- orthorhombic PbSn3Te4 (#65): vdW-DF3-opt2 volume per atom 32.7 Å^3/atom